Computed values

the gas-phase reaction Ir(MeCp)(chd) → Ir(chd) + MeCp, chd: 1,3-cyclohexadiene by CCSD(T)//PBE0-D3(BJ) (remark: not checked against measurements) -> ΔH_rxn at 298 K 524.6 kJ/mol
clean Ru(0001), tetrakis(ethylmethylamido)hafnium adsorbed on a full inhibitor layer of trimethoxy(propyl)silane (bound by Si(nPr)(OMe)3 → SiC6H15O3* + ½ H2; 1.9 per nm²), in-plane cell area 1.57 nm², pressure of the gas 10 Pa by transition-state theory on optB88-vdW//r²SCAN+rVV10 (remark: not checked against measurements; with estimated vibrations) -> log10 θ_eq of the intact molecule at 250 °C, neglecting reactions -6.4
α-AlF3(01-12) with one added AlF3 unit, reaction Al* + 3 F* + HBr(g) → AlF2Br(g) + HF(g) at the added Al atom (originally bonded to 5 F), 1.92 nm² cell by r²SCAN+rVV10 (remark: this method missed its lab check on which materials etch) -> overall energy of reaction per atom etched 3.73 eV
wurtzite AlN with Sc on 29.2% of the cation sites, stress-free, one quasi-random Al34Sc14N48 cell by r²SCAN+rVV10 -> theoretical density 3.377 g cm⁻³, effective frequency of polar phonons polarised perpendicular to c 621 cm-1, c-axis effective polar phonon wavenumber 509 cm-1
densified form of amorphous SiO2, one N2 molecule by transition-state theory on r²SCAN on r²SCAN+rVV10 geometries (remark: not checked against measurements; the glass is a bond-switching model; uncertain by an order of magnitude or more; a real film may be far more permeable) -> median log10 gas permeability over 5 cells (mol·m⁻¹·s⁻¹·Pa⁻¹, dilute limit, 25 °C) -56.3, median log10 gas permeability over 5 cells (mol·m⁻¹·s⁻¹·Pa⁻¹, dilute limit, 200 °C) -41.2, median log10 gas permeability over 5 cells (mol·m⁻¹·s⁻¹·Pa⁻¹, dilute limit, 400 °C) -33.5, median log10 gas permeability over 5 cells (mol·m⁻¹·s⁻¹·Pa⁻¹, dilute limit, 900 °C) -25.7
gas-phase dissociative ionization e⁻ + WCl5(NCMe) → WCl4(NCMe) + Cl⁺ + 2 e⁻, NCMe: acetonitrile by PBE0-D3(BJ)//ωB97X-D3(BJ) (remark: not checked against measurements) -> E_th (thermochemical, 0 K) 15.57 eV
Hf0.5Zr0.5O2 in space group Pca2₁ (No. 29), (001) film, -2% epitaxial strain, one Hf16Zr16O64 SQS supercell by LDA (remark: not checked against measurements) -> lattice constant a 5.094 Å, unit-cell edge b 4.897 Å, cell parameter c 5.087 Å
reaction MoCp(CO)2(NO)(g) + 6 O2(g) → Mo(s) + 7 CO2(g) + 5/2 H2(g) + NO(g) by RPBE//rev-vdW-DF2 (remark: this method missed its lab check, putting depositions too far uphill) -> electronic reaction energy ΔE_r -22.59 eV, Gibbs free energy change at 200 °C for gaseous reactants and products each at 1 bar -24.72 eV, Gibbs free energy change at 300 °C for gaseous reactants and products each at 1 bar -25.10 eV, Gibbs free energy change at 400 °C for gaseous reactants and products each at 1 bar -25.49 eV
gaseous AlH2(vinyl), name: dihydrido(vinyl)aluminium by binary-encounter-Bethe (BEB) theory on Hartree-Fock orbitals with an ωB97M-V threshold (remark: not checked against measurements) -> maximum total ionisation cross section by electron impact 8.70 Å², energy of the electron-impact ionisation cross-section maximum 64 eV
TiN(001)/monoclinic ZrO2(010)/TiN(001) capacitor with excess oxygen (5.5 atoms/nm²), interstitial N (0.7 Å outside the electrode's outer plane; nearest its centre are N at 0.0 Å, N at 1.4 Å and Ti at 2.0 Å) in a stack by PBEsol on r²SCAN geometries (remark: atoms' shifts narrowly missed their lab check; one small model of the interface; includes a wider rearrangement of the stack) -> defect-induced initial-state N 1s CLS of a single atom at 2.7 Å from the centre of the defect -0.22 eV, initial-state Ti 2p core-electron binding energy shift (ΔCEBE) induced by the defect on one atom lying 2.9 Å from its centre, the lower in value of 2 classes at that radius -0.34 eV, initial-state Ti 2p BE shift due to the defect for the atom with the higher of 2 distinct values 2.9 Å from its center -0.12 eV, defect-induced initial-state O 1s CLS of a single atom at 2.9 Å from the centre of the defect -0.04 eV, defect-induced initial-state Ti 2p CLS of a single atom at 3.0 Å from the centre of the defect -0.01 eV, initial-state N 1s core-electron binding energy shift (ΔCEBE) induced by the defect on one atom lying 3.2 Å from its centre, the lower in value of 2 classes at that radius -0.34 eV
Si-centred dangling bond with C₃ back-bonds near the nitrogen-incorporated SiO2/4H-SiC polar-face interfaces, 0.7 Å into the 4H-SiC from interface 1, the Si face, (0001), of 4H-SiC against nitrided SiO2, total charge 0, reaction: Si• + H2O → Si-OH + H by RPBE (remark: one path at one site in one model; the bonds that change differ from those named; not checked against measurements) -> initial-state energy on the reaction path, measured from the bare neutral dangling bond and isolated H2O 0.37 eV, transition-state energy relative to the isolated neutral dangling bond and gas-phase H2O 1.19 eV, E_FS − E(DB⁰) − E(H2O, gas) 0.69 eV
fluorite CaF2, hydrogen-hydrogen pair (H_{i}–H_{i}), charge 0, atom: F with 4 Ca at 2.33 to 2.39 Å, 2.0 Å from the defect by PBEsol ΔSCF on r²SCAN geometries (remark: such values missed their lab check, which had only other elements) -> F 1s core-level shift (CLS) referenced to the ideal bulk crystal -0.02 eV
amorphous In-Zn oxide (In:Zn = 1:2), Zn atom (bonded to 4 O; 3.60 Å from the defect) at an O vacancy holding two H (charge 0; as two H on metals; the missing O was bonded to 4 In; nearest metals In at 2.3 Å, In at 2.6 Å, In at 2.6 Å, In at 2.8 Å and Zn at 3.0 Å) by r2SCAN (remark: not checked against measurements; a learned potential made the glass; with the core hole its sign may differ) -> initial-state contribution to the Zn 1s binding energy shift from the average over Zn atoms in the defect-free film 0.28 eV, initial-state Zn 1s core-level binding energy shift relative to the same atom in the defect-free structure 0.01 eV
intermetallic Ni2In3 [P-3m1], after r2SCAN structural relaxation by r²SCAN + spin-orbit coupling + Boltzmann transport with a constant mean free path (remark: the same calculation in r2SCAN missed its lab check) -> apparent carrier density 1/(e·abs(⟨R_H⟩)) at 295 K 2.81 ×10²² cm⁻³, μ_H(295 K) per nm of mean free path 1.52 cm2/V·s
Si(111), with one H on each top Si atom, after replacing 2.6 H per nm² by Cl, 1.15 nm² cell by r²SCAN+rVV10 -> mean net atomic charge (Bader) before modification, surface Si that gains 1 added Cl neighbors 0.67 e, mean QTAIM (Bader) atomic charge of surface Si in the modified surface, 1 added Cl attached 0.58 e, initial mean bond distance to back-bonded Si neighbors, intact bonds, for surface Si that takes up 1 added Cl 2.346 Å, mean bond distance from surface Si carrying 1 added Cl to its back-bonded Si neighbours, intact bonds, after modification 2.346 Å
anatase-phase TiO2, (100) film at -2% biaxial strain, space group Imma, the ideal anatase cell's axes by LDA (remark: not checked against measurements) -> a 3.803 Å, cell parameter along the b axis 3.667 Å, unit-cell edge length c 9.272 Å, formula unit volume V_fu 32.33 Å³
a 3-layer stack of H-MoTe2 in AbA BcB CaC stacking, sites lettered from the bottom, anions in capitals, in an applied vertical field D/ε0, positive upward, atoms held fixed by rev-vdW-DF2 (remark: not checked against measurements) -> out-of-plane electronic polarizability per unit area divided by ε_0 (slope of potential step vs. field) 19.19 Å
corundum (Al2O3), magnesium-vacancy pair (MgAl–VAl), charge -1, spin 1/2, about C1 symmetry, nucleus: O with 3 Al at 1.82 to 1.94 Å and 1 Mg at 1.94 Å, 2.69 Å from the atom with the most spin by PBEsol on HSE06 geometries (remark: the ground state is unsure) -> isotropic hyperfine parameter a for ¹⁷O -2.57 MHz, b(¹⁷O) in A∥ = a + 2b -4.68 MHz, nuclear quadrupole coupling constant of ¹⁷O 1.99 MHz, local spin population from Voronoi analysis 0.027 electrons
gas-phase reaction SiH2(NMe2)2 → SiH(NMe2)2 + H by a collision-limit estimate on CCSD(T)//PBE0-D3(BJ) (remark: not checked against measurements) -> log₁₀ of the upper-bound high-pressure-limit rate coefficient in s⁻¹ at 200 °C -25.6, log₁₀ of the upper-bound high-pressure-limit rate coefficient in s⁻¹ at 300 °C -18.1, log₁₀ of the upper-bound high-pressure-limit rate coefficient in s⁻¹ at 400 °C -12.8
(0001) face of beta-Si3N4 bearing 6.0 NH2 and 6.0 NH species per square nanometre, Ga atom (bonded to 3 C, and to N of the surface) of intact adsorbed GaEt3, 0.67 nm⁻² coverage by HSE06 ΔSCF on r²SCAN+rVV10 geometries (remark: its lab check passed, but had no case like this; its calibration, in a metal, may not carry over) -> Ga 2p3/2 binding energy (referenced to the vacuum level of the adsorbate-free surface, calibrated to one measured line) 1119.81 eV
potassium boride KB6 [Pm-3m], after r2SCAN structural relaxation by PBEsol + Boltzmann transport with a constant mean free path (remark: the same calculation in r2SCAN missed its lab check) -> apparent carrier density 1/(e·abs(⟨R_H⟩)) at 295 K 1.64 ×10²² cm⁻³, μ_H(295 K) per nm of mean free path 2.23 cm2/V·s
otherwise H-passivated 4H-SiC(000-1) surface with bilayer-high steps, reaction BH3(g) → BH2* + H* (dissociative adsorption) at two neighbouring atoms of a step's edge (bare Si and bare Si), slab model with a 2.62 nm² lateral cell by HSE06-D3(BJ)//r²SCAN+rVV10 (remark: not checked against measurements; a structure isn't fully relaxed; its electronic state is in doubt) -> reaction energy with the separated reactants as the zero of energy, to the product -2.80 eV
F(ads) layer on Ni/Si-terminated NiSi(010) (unit cell with b < a < c), slab area 1.16 × 10⁻¹⁴ cm² per cell by optB88-vdW//rev-vdW-DF2 (remark: not checked against measurements; the surface itself rearranges) -> mean formation energy per adsorbate at 10.4 per nm², against F2(g) -3.94 eV
amorphous indium gallium zinc oxide with an atomic ratio of In:Ga:Zn = 5:1:6, Zn atom (bonded to 5 O; 3.18 Å from the defect) at interstitial H (charge -1; as H on metal; nearest metals In at 1.9 Å, Zn at 1.9 Å, Zn at 2.4 Å, In at 2.5 Å and Ga at 3.2 Å) by r2SCAN (remark: such values missed their lab check; a learned potential made the glass; usually not the lowest form at this charge) -> ⁶⁷Zn quadrupole coupling C_Q (eQV_zz/h) -19.2 MHz, EFG tensor asymmetry 0.58
Pt2Al3 [P-3m1], interstitial Pt by r²SCAN + dilute-defect thermodynamics (remark: not checked against measurements) -> E_f,eff (low T, stoichiometric composition) 1.49 eV
Be-Sn co-doped wurtzite AlN with 25% Be and 25% Sn on the cation sites, stress-free, Al24Be12Sn12N48 SQS supercell, one configuration by PBEsol -> static relative permittivity ε_r normal to c at constant strain 11.16, low-frequency dielectric constant for E ∥ c, clamped cell 12.95
rutile SnO2 [P42/mnm], nitrogen-nitrogen pair (NO–NO), ground-state structure at each charge state q by HSE06 (remark: the supercell may bias an open shell's anisotropy; not checked against measurements) -> rate of change of the formation energy with equibiaxial tensile strain in (001), charge +2, Fermi level at the top of the valence band -13 meV/%, strain derivative of the defect formation energy for uniaxial stress along [100] (tensile strain positive), charge state +2, E_F at the VBM, minimum over defect orientations -45 meV/%, formation energy change per unit tensile strain under [100] uniaxial stress, highest value over orientations, q = +2, E_F at the valence band maximum 40 meV/%
intermetallic Ni3Al [Pm-3m], bound Cl–vacancy pair, with the vacancy on the Ni site,, Cl coordinated by 4 Ni and 4 Al by PBEsol on rescaled r²SCAN geometries (remark: not checked against measurements; run without spin, though r2SCAN would give the crystal moments; the small cell strains the interstitial, raising its energy) -> interstitial Cl–vacancy binding energy without zero-point correction (positive = attractive) 3.45 eV, E_b(Cl–vacancy) for interstitial Cl (positive = bound, incl. r²SCAN ZPE) 3.48 eV
the gas-phase insertion SiHCl3 + SiCl2 → SiHCl2SiCl3 by r²SCAN-D4//ωB97X-D3(BJ) (remark: the same calculation in ωB97M-V missed its lab check on activation energies) -> enthalpy of activation at 298 K (singlet pathway, from separated reactants) 29.2 kJ/mol
gas-phase ligand exchange Cu(P(CH3)3)(acac) + AlH3 → CuH(P(CH3)3) + AlH2(acac), acac: acetylacetonate by ωB97M-V//ωB97X-D3(BJ) -> Eckart tunneling correction factor for the highest transition state at 100 °C 1, Eckart tunneling correction factor for the highest transition state at 200 °C 1, Eckart tunneling correction factor for the highest transition state at 300 °C 1, Eckart tunneling correction factor for the highest transition state at 400 °C 1
bare monoclinic HfO2(001), O atom (in C2H3O; bonded to C, and to Hf of the surface) of reacted acetic acid (split into C2H3O (on Hf and O) and OH (on Hf)), coverage 0.95 per nm² by PBEsol ΔSCF on r²SCAN+rVV10 geometries (remark: not checked against measurements; the surface is metastable, as it has a lower form; other products may be lower) -> O 1s XPS chemical shift referenced to the O atom bonded to C in the free AcOH molecule -0.11 eV
parallel bilayer of BN midway between Ab Bc and Ab Ca stacking, P_⊥ = 1 GPa, sites bottom → top, anions uppercase by r²SCAN+rVV10 (remark: not checked against measurements) -> energy (enthalpy) relative to Ab Bc stacking 5.80 meV per unit cell, van der Waals gap (distance between facing atomic planes) 3.246 Å